According to r2SCAN with HSE06 band edges, O vacancy in CaGeSiO5 (C2/c) (site 8f at 0.19 0.43 0.91) has a transition level (0/+2) above E_v of 3.66 eV, a transition level (0/+2) below E_c of 2.06 eV, an acceptor level (-1/0) above E_v of 5.32 eV, an acceptor level (-1/0) below E_c of 0.40 eV, a double acceptor level (-2/-1) above E_v of 5.49 eV and a double acceptor level (-2/-1) below E_c of 0.24 eV. According to HSE06 hybrid DFT, a Ge dopant on an Al site complexed with a F dopant on an O site in alpha-aluminum(III) oxide has a pairing energy (positive = bound) for (F_O-Ge_Al)[+2] from F_O[+1] + Ge_Al[+1] of -0.63 eV and a pairing energy (positive = bound) for (F_O-Ge_Al)[0] from F_O[+1] + Ge_Al[-1] of 1.37 eV. According to r2SCAN meta-GGA, a (1 1 0)-oriented surface of filled skutterudite UFe4P12 (P-terminated, with 2 P beneath) has a work function φ of 4.76 eV. According to r2SCAN meta-GGA, a dilute solid solution of tellurium in anti-CdI2-type dititanium monoxide (remark: it replaces Ti; with a chemical potential of -0.33 eV for the replaced atom) has a heat of solution ΔH_sol from the pure element of 1.80 eV.